First-principles data

Formula & Case & Method & Remark & Result \\
\hline
amorphous InGaZnO_x (In/Ga/Zn molar ratio 10/1/1) & O atom (bonded to 3 In; 3.43 Å from the defect) at an O vacancy holding one H (charge +1; as H on metal; the missing O was bonded to 3 In; nearest metals In at 1.9 Å, In at 2.2 Å, In at 2.8 Å, In at 3.3 Å and In at 3.6 Å) & r2SCAN & such values missed their lab check; a learned potential made the glass & C_Q(¹⁷O) 4.10 MHz; EFG asymmetry parameter η 0.46 \\
amorphous InGaZnO_x (In/Ga/Zn molar ratio 1/3/2) & O atom (bonded to 1 In and 3 Ga; to 1 In and 2 Ga without the defect; 3.71 Å from the defect) at an O vacancy holding one H (charge +1; as H on metal; the missing O was bonded to 3 Ga; nearest metals Ga at 1.7 Å, Ga at 2.0 Å, Ga at 2.2 Å, Ga at 3.5 Å and Ga at 3.5 Å) & r2SCAN & such values missed their lab check; a learned potential made the glass & C_Q(¹⁷O) 2.78 MHz; EFG asymmetry parameter η 0.35 \\
amorphous InGaZnO_x (In/Ga/Zn molar ratio 1/2/1) & O atom (bonded to 2 In, 1 Ga and 1 Zn; 2.81 Å from the defect) at an O vacancy holding one H (charge +1; as H on metal; the missing O was bonded to 1 In, 1 Ga and 1 Zn; nearest metals Ga at 1.8 Å, In at 2.1 Å, Zn at 2.5 Å, Ga at 2.8 Å and Zn at 3.4 Å) & LAK on r²SCAN geometries & such values missed their lab check; a learned potential made the glass & C_Q(¹⁷O) -2.02 MHz \\
amorphous InGaZnO4 quenched at 270 K/ps & O atom (bonded to 2 In and 1 Zn at 1.92 to 2.14 Å), melt-quench model no. 1, without defects & r2SCAN & such values missed their lab check; a learned potential made the glass & C_Q(¹⁷O) 5.10 MHz; EFG asymmetry parameter η 0.07 \\
amorphous InGaZnO_x (In/Ga/Zn molar ratio 4/1/1) & O atom (bonded to 3 In at 2.05 to 2.11 Å), melt-quench model no. 3, without defects & LAK on r²SCAN geometries & such values missed their lab check; a learned potential made the glass & C_Q(¹⁷O) 4.13 MHz \\
amorphous InGaZnO_x (In/Ga/Zn molar ratio 2/2/1) & O atom (bonded to 1 In, 2 Ga and 1 Zn; to 1 In, 1 Ga and 1 Zn without the defect; 3.81 Å from the defect) at interstitial H (charge +1; as a hydroxyl; nearest metals Ga at 2.3 Å, Ga at 2.3 Å, Zn at 2.4 Å, Zn at 2.5 Å and In at 2.6 Å) & HSE06 on r²SCAN geometries & such values missed their lab check; a learned potential made the glass; includes a lasting rearrangement of the glass & C_Q(¹⁷O) -3.40 MHz \\
Ga2O3 in the amorphous state & O atom (bonded to 4 Ga at 1.93 to 2.17 Å), melt-quench model no. 3, without defects & r2SCAN & such values missed their lab check; a learned potential made the glass & C_Q(¹⁷O) 3.40 MHz; EFG asymmetry parameter η 0.50 \\
a-In-Ga-O (cation ratio In:Ga = 3:1) & O atom (bonded to 4 In; 3.50 Å from the defect) at an O vacancy (charge 0; the missing O was bonded to 2 In and 1 Ga; nearest metals Ga at 1.6 Å, In at 2.2 Å, In at 2.6 Å, Ga at 3.0 Å and In at 3.6 Å) & r2SCAN & such values missed their lab check; a learned potential made the glass & C_Q(¹⁷O) -2.23 MHz; EFG asymmetry parameter η 0.48 \\
amorphous InGaZnO_x (In/Ga/Zn molar ratio 5/1/3) & O atom (bonded to 2 In, 1 Ga and 1 Zn at 1.86 to 2.54 Å), melt-quench model no. 3, without defects & r²SCAN with semicore states & such values missed their lab check; a learned potential made the glass & C_Q(¹⁷O) 3.11 MHz \\
amorphous InGaZnO_x (In/Ga/Zn molar ratio 2/1/3) & O atom (bonded to 2 In and 1 Zn at 1.94 to 2.13 Å), melt-quench model no. 1, without defects & r²SCAN with semicore states & such values missed their lab check; a learned potential made the glass & C_Q(¹⁷O) 4.66 MHz \\
amorphous InGaZnO_x (In/Ga/Zn molar ratio 2/1/1) & O atom (bonded to 2 In and 1 Ga at 1.85 to 2.15 Å), melt-quench model no. 1, without defects & HSE06 on r²SCAN geometries & such values missed their lab check; a learned potential made the glass & C_Q(¹⁷O) 4.70 MHz \\
a-In-Ga-O (cation ratio In:Ga = 1:5) & O atom (bonded to 1 In and 2 Ga; 3.82 Å from the defect) at an O vacancy (charge 0; the missing O was bonded to 2 In and 2 Ga; nearest metals In at 2.0 Å, In at 2.0 Å, Ga at 2.1 Å, Ga at 2.5 Å and Ga at 3.1 Å) & HSE06 on r²SCAN geometries & such values missed their lab check; a learned potential made the glass & C_Q(¹⁷O) 5.61 MHz \\
amorphous InGaZnO_x (In/Ga/Zn molar ratio 4/2/3) & O atom (of a hydroxyl; neighbours Zn at 2.01 Å (which has 4 O), Zn at 2.26 Å (5 O), In at 2.32 Å (6 O); H at 0.970 Å; 0.97 Å from the defect) at interstitial H (charge -1; as a hydroxyl; nearest metals Zn at 2.3 Å, Zn at 2.5 Å, Zn at 2.7 Å, In at 2.7 Å and In at 2.8 Å) & LAK on r²SCAN geometries & such values missed their lab check; a learned potential made the glass; it may ionize in a larger cell; metals trap two of the electrons, and in HSE06 such forms are almost never as stable as charge +1 & C_Q(¹⁷O) -6.71 MHz; EFG asymmetry parameter η 0.62 \\
amorphous InGaZnO_x (In/Ga/Zn molar ratio 1/1/2) & O atom (bonded to 1 In, 1 Ga and 2 Zn; 2.65 Å from the defect) at an O vacancy (charge 0; the missing O was bonded to 1 In, 1 Ga and 1 Zn; nearest metals Ga at 1.4 Å, In at 1.8 Å, Zn at 2.4 Å, Zn at 3.2 Å and Zn at 3.3 Å) & LAK on r²SCAN geometries & such values missed their lab check; a learned potential made the glass & C_Q(¹⁷O) -3.17 MHz \\
amorphous In-Zn oxide (In:Zn = 1:5) & O atom (bonded to 2 In and 2 Zn at 1.97 to 2.35 Å), defect-free, quenched sample 2 & LAK on r²SCAN geometries & such values missed their lab check; a learned potential made the glass & C_Q(¹⁷O) -1.86 MHz \\
a-In-Ga-O (cation ratio In:Ga = 1:1) & O atom (bonded to 1 In and 2 Ga; 3.60 Å from the defect) at an O vacancy holding two H (charge +2; as one H on metal and a hydroxyl; the missing O was bonded to 1 In and 2 Ga; nearest metals Ga at 1.6 Å, In at 2.1 Å, Ga at 2.7 Å, Ga at 3.0 Å and In at 3.2 Å) & LAK on r²SCAN geometries & such values missed their lab check; a learned potential made the glass & C_Q(¹⁷O) 4.93 MHz \\
amorphous InGaZnO_x (In/Ga/Zn molar ratio 3/1/1) & O atom (bonded to 2 In and 2 Ga at 1.86 to 2.31 Å), melt-quench model no. 4, without defects & r2SCAN & such values missed their lab check; a learned potential made the glass & C_Q(¹⁷O) -2.40 MHz; EFG asymmetry parameter η 0.87 \\
amorphous In-Ga-Zn oxide (In:Ga:Zn = 3:1:2) & O atom (bonded to 1 In and 2 Zn; to 2 In and 2 Zn without the defect; 2.76 Å from the defect) at interstitial H (charge -1; as a hydroxyl; nearest metals In at 2.7 Å, In at 2.8 Å, In at 2.8 Å, Ga at 2.9 Å and Zn at 3.3 Å) & HSE06 on r²SCAN geometries & such values missed their lab check; a learned potential made the glass; it may ionize in a larger cell; metals trap two of the electrons, and in HSE06 such forms are almost never as stable as charge +1 & C_Q(¹⁷O) 2.91 MHz \\
a-Ga-Zn-O (cation ratio Ga:Zn = 5:1) & O atom (bonded to 2 Ga; 3.90 Å from the defect) at an O vacancy holding two H (charge 0; as two H on metals; the missing O was bonded to 2 Ga and 2 Zn; nearest metals Zn at 1.8 Å, Ga at 2.0 Å, Ga at 2.1 Å, Zn at 2.3 Å and Ga at 3.3 Å) & LAK on r²SCAN geometries & such values missed their lab check; a learned potential made the glass & C_Q(¹⁷O) 5.43 MHz \\
amorphous InGaZnO_x (In/Ga/Zn molar ratio 1/1/4) & O atom (bonded to 1 In and 3 Zn at 1.97 to 2.16 Å), melt-quench model no. 3, without defects & HSE06 on r²SCAN geometries & such values missed their lab check; a learned potential made the glass & C_Q(¹⁷O) 2.31 MHz \\
amorphous InGaZnO_x (In/Ga/Zn molar ratio 2/1/2) & O atom (bonded to 1 In, 1 Ga and 2 Zn; 2.96 Å from the defect) at an O vacancy (charge 0; the missing O was bonded to 1 In and 3 Zn; nearest metals Zn at 1.5 Å, Zn at 1.6 Å, In at 2.0 Å, Zn at 3.1 Å and Ga at 3.6 Å) & HSE06 on r²SCAN geometries & such values missed their lab check; a learned potential made the glass & C_Q(¹⁷O) -2.34 MHz \\
amorphous InGaZnO_x (In/Ga/Zn molar ratio 1/3/6) & O atom (of a hydroxyl; neighbours Zn at 2.08 Å (which has 5 O), Zn at 2.15 Å (5 O), In at 2.32 Å (6 O); H at 0.966 Å; 0.97 Å from the defect) at interstitial H (charge +1; as a hydroxyl; nearest metals Zn at 2.5 Å, Zn at 2.5 Å, Zn at 2.5 Å, In at 2.6 Å and Zn at 3.1 Å) & r2SCAN & such values missed their lab check; a learned potential made the glass & C_Q(¹⁷O) -5.86 MHz; EFG asymmetry parameter η 0.61 \\
amorphous In-Zn oxide (In:Zn = 1:1) & O atom (bonded to 3 In and 1 Zn; 2.97 Å from the defect) at an O vacancy (charge +2; the missing O was bonded to 3 In and 2 Zn; nearest metals In at 2.0 Å, In at 2.4 Å, Zn at 2.5 Å, Zn at 2.7 Å and In at 2.7 Å) & LAK on r²SCAN geometries & such values missed their lab check; a learned potential made the glass & C_Q(¹⁷O) 2.13 MHz \\